compound, symmetry, functional, remark, result
ZrTcO₄, "I4₁md, No. 109", r2SCAN, -, mean atomic volume 12 Å³ per atom
Sr2Gd2O5, Pbam, r2SCAN, the magnetic order is undecided, maximum atomic magnetic moment μ_max 6.86 μ_B; E(lowest non-FM order) − E(FM) -3 meV per magnetic atom
TaNb₂O₈, "P1̄, No. 2", HSE06, -, calculated lowest direct bandgap 4.19 eV
ErNi₂ScO₅, "Pbam, No. 55", r2SCAN+U, -, mean atomic volume 11 Å³ per atom